Simulation summary

anatase TiO2 in I41/amd, Co on Ti's site, charge -2, spin 3/2, about C2 symmetry, nucleus: Ti with 6 O at 1.83 to 2.00 Å, 3.76 Å from the atom with the most spin, mean of 2 alike by r2SCAN on HSE06 geometries (remark: hardly checked against measurements for such a metal; in a test radical the isotropic part was over 25% off the all-electron value) → isotropic ⁴⁷Ti hyperfine coupling a -0.53 MHz, axial ⁴⁷Ti hyperfine coupling b (A∥ = a + 2b) -0.17 MHz